Calculated properties

Formula  Method  Formation energy [eV per atom]
kaliochalcite (KH₃Cu₂S₂O₁₀)  SevenNet-0 (machine-learned potential)  -1.25